Computed values

FePd6Zn5 [C2/m], (100) surface, 13.0 Å film
functional: r²SCAN
workfunction: 4.71 eV

MnSe2O5 [C2/c]
functional: r²SCAN+rVV10
highest spin moment of any atom: 4.409 Bohr magnetons

ZrSnS4, Ga substituting for Sn in a sheet, 1 in 6
functional: HSE
energy of substitution: 1.00 eV

Nb3Co2RuSi3 [Amm2]
functional: mBEEF
density of electronic states g(E) within roughly 0.4 eV on either side of the Fermi level: 0.619 states/eV per atom
spin polarization near E$_F$: 0.22 %
highest spin moment of any atom: 0.564 Bohr magnetons

(110)-oriented HgTi surface [P4/mmm], 12.7 Å film
functional: HSE
density of electronic states g(E) within roughly 0.2 eV on either side of the Fermi level: 0.464 states/eV per atom
spin polarization near E$_F$: 8.66 %
highest spin moment of any atom: 1.666 Bohr magnetons

(10$\bar{1}$0)-oriented Al$_3$CoSn$_2$Zr$_3$ surface [P$\bar{6}$2m], 6.0 Å film
functional: HSEsol
remark: doubtful
density of electronic states g(E) within roughly 0.2 eV on either side of the Fermi level: 0.251 states/eV per atom

Ag$_6$O$_8$Te [R$\bar{3}$], neutral Va$_{\mathrm{Ag}}$ defect, 30-atom cell, from the pure elements
functional: SOGGA
remark: doubtful: it includes the strain energy of another functional's geometry
E$_{form}$: 0.04 eV

BiCuSeTe [R$\bar{3}$m], freestanding sheet, 1 layer
functional: r²SCAN+D3(BJ)
ionization energy: 5.11 eV

(110)-oriented Au$_5$Cu surface [P4/mmm], 4.0 Å film
functional: r²SCAN+SOC
density of electronic states g(E) within roughly 0.2 eV on either side of the Fermi level: 0.335 states/eV per atom

S$_3$SeW$_2$ [P2$_1$/m], freestanding sheet, 2 layers
functional: vdW-DF
ionization energy: 5.14 eV

Pt$_5$SSe$_5$Te$_4$ [P3m1]
functional: optB88-vdW
density of electronic states g(E) within roughly 0.4 eV on either side of the Fermi level: 0.323 states/eV per atom

(10$\bar{1}$0)-oriented Au$_3$Co$_2$Ti$_3$ surface [P$\bar{6}$2m], 11.8 Å film
functional: vdW-DF3-opt2
density of electronic states g(E) within roughly 0.2 eV on either side of the Fermi level: 0.983 states/eV per atom